Simulation summary

[hybrid DFT (HSE06)] H_i near the a-La2O3/a-SiO2 interface, charge-dependent bonding (+2: 1 La + 1 O, -1: 4 La), 5.5 Å within a-La2O3 from interface 1 (remark: one site in one model; includes a wider rearrangement of the stack; the H stays a proton, with its electrons on the stack's own atoms; not converged with the cell's size; its depth differs with its charge; this method missed its lab check): effective correlation energy U (negative for negative-U behavior), charge state +1 = 4.22 eV, effective correlation energy U (negative for negative-U behavior), charge state 0 = -2.32 eV
[TASK] Sn substituting for Si close to the interface of SiO2 with the polar 4H-SiC surfaces, 1.2 Å into the amorphous SiO2 from interface 2, the C face, (000-1), of 4H-SiC against SiO2, at a site bonded to 1 C + 3 O (remark: one site in one model; includes a wider rearrangement of the stack; its depth differs with its charge; the same calculation in HSE06 missed its lab check): effective correlation energy U (negative for negative-U behavior), charge state -1 = 0.56 eV
[hybrid DFT (HSE06)] near-interface O vacancy in HfO2/Ge(001), 0.4 Å into the amorphous HfO2 from interface 1, the upper (001) face of Ge against HfO2, at a site bonded to 2 Ge + 1 Hf (remark: one site in one model; a nearby site is lower; a lower state of another sort isn't counted; includes a wider rearrangement of the stack; the carrier is trapped on other atoms nearby; a lower structure may be missing; a broken-symmetry spin state; this method missed its lab check): effective correlation energy U (negative for negative-U behavior), charge state +1 = -0.10 eV
[DFT (r2SCAN)] Zn_Si near the a-SiO2/a-InGaZnO4 interface (model 2), 1.6 Å deep in the a-SiO2 layer measured from interface 2, bonded to 4 O (remark: one site in one model; includes a wider rearrangement of the stack; not converged with the cell's size; the same calculation in HSE06 missed its lab check): effective correlation energy U (negative for negative-U behavior), charge state -1 = -0.63 eV